We ran DFT (r2SCAN) on S trapped at a vacancy of Rh in RhSi (space group Pnma) (S next to 4 Si and 1 Rh, including the vacancy's formation, S taken from H2S with release of H2, removed Rh referred to the pure element) (remark: not checked against measurements) and found that its solution energy E_sol excluding zero-point energy is 3.43 eV and its heat of solution with zero-point correction is 3.35 eV.

When osmium substituting for cobalt (Os_Co) in CoSi2 (space group Fm-3m) is calculated with DFT (r2SCAN) (remark: not checked against measurements), the defect formation energy of dissolved Os, chemical potentials fixed by bulk Os and bulk Co is 1.18 eV.

When S at a vacancy trap on the Al sublattice of TiAlN2 (space group I4_1/amd) (S coordinated by 2 N, one Ti_Al antisite, vacancy formation included, S from H2S releasing H2, removed Al referenced to elemental Al) is calculated with r2SCAN+rVV10 on rescaled r2SCAN geometries (remark: not checked against measurements), the solution energy E_sol excluding zero-point energy is 6.18 eV and the dissolution energy with r2SCAN zero-point correction is 6.12 eV.

We ran r2SCAN+rVV10 on r2SCAN geometries on amorphous Al3O3N with one added Rh atom (defect charge +3, EF at mid-gap, mean over cells (lowest-energy site in each)) (remark: not checked against measurements; a learned potential made the glass; the glass settled further in some cells) and found that its incorporation energy with respect to bulk Rh is 5.31 eV and its E_sol (ref. free Rh atom) is -0.48 eV.

We ran optB86b-vdW on r2SCAN geometries on hafnium substituting for zirconium (Hf_Zr) in ZrN (space group Fm-3m) (remark: not checked against measurements) and found that its defect formation energy of dissolved Hf, chemical potentials fixed by bulk Hf and bulk Zr is 0.10 eV.

When F at a vacancy trap on the Ti sublattice of TiB2 (space group P6/mmm) (relative to the defect-free crystal, F adjacent to 1 B, HF as F source and H2 as by-product, pure Ti as reservoir for the removed Ti) is calculated with RPBE on rescaled r2SCAN geometries (remark: not checked against measurements), the solution energy E_sol excluding zero-point energy is 8.71 eV and the dissolution energy with r2SCAN zero-point correction is 8.68 eV.

When amorphous Si3N4 with one added Au atom (defect charge +2, EF at mid-gap, mean over cells (lowest-energy site in each)) is calculated with HSE06 on r2SCAN geometries (remark: not checked against measurements; a learned potential made the glass; charge or spin leaves the guest in some cells; the guest binds to a flaw of the glass in some cells), the E_sol (ref. free Au atom) is 1.14 eV.

We ran r2SCAN+rVV10 on r2SCAN geometries on amorphous Ge2As3Se5 with one added Co atom (in the 0 charge state, mean over the most stable site of each cell) (remark: not checked against measurements; a learned potential made the glass; the guest binds to a flaw of the glass in some cells; the glass settled further in some cells) and found that its incorporation energy with respect to bulk Co is 0.17 eV and its E_sol (ref. free Co atom) is -4.72 eV.

We ran RPBE on r2SCAN geometries on bismuth substituting for carbon (Bi_C) in WC (space group P-6m2) (remark: not checked against measurements) and found that its defect formation energy of dissolved Bi, carbon chemical potential from diamond, Bi from its bulk is 11.49 eV.

When a substitutional lanthanum atom (La_Ta) in Ta (space group Im-3m) is calculated with optB86b-vdW on r2SCAN geometries (remark: not checked against measurements), the heat of solution of La from bulk lanthanum is 2.25 eV.

We ran PBEsol on r2SCAN geometries on molybdenum substituting for silicon (Mo_Si) in IrSi (space group Pnma) (chemical-potential range limited by precipitation of the pure elements or by vacancies forming spontaneously, without other compounds as competing phases) (remark: not checked against measurements) and found that its defect formation energy of dissolved Mo, Ir-rich chemical potentials, bulk Mo reference is 1.31 eV and its defect formation energy of dissolved Mo, Si-rich chemical potentials, bulk Mo reference is 2.77 eV.

We ran DD-PBE0 on r2SCAN geometries on an extra Ge atom in amorphous ZrO2 (charge 0, mean over cells' lowest sites) (remark: not checked against measurements; a learned potential made the glass; charge or spin leaves the guest in some cells) and found that its E_sol (ref. free Ge atom) is -1.20 eV.

When Ni_i in a-SiBCN:H (8% H) (defect charge +2, EF at mid-gap, mean over cells (lowest-energy site in each)) is calculated with HSE06 on r2SCAN geometries (remark: not checked against measurements; the glass is a bond-switching model; the guest binds to a flaw of the glass in some cells; an electronic state is unsure; the glass settled further in some cells; this method may prefer other sites), the E_sol (ref. free Ni atom) is -2.98 eV.

When lithium substituting for silicon (Li_Si) in Ni2Si (space group Pnma) is calculated with DFT (r2SCAN) (remark: not checked against measurements), the defect formation energy of dissolved Li, chemical potentials fixed by bulk Li and bulk Si is 0.96 eV.

When the lithium interstitial (Li_i) in VN (space group P-6m2) is calculated with DFT (r2SCAN) (remark: not checked against measurements), the heat of solution of Li from bulk lithium is 3.31 eV.

We ran DFT (r2SCAN) on calcium substituting for silicon (Ca_Si) in WSi2 (space group I4/mmm) (remark: not checked against measurements; may not be converged with the cell's size) and found that its defect formation energy of dissolved Ca, chemical potentials fixed by bulk Ca and bulk Si is 3.89 eV.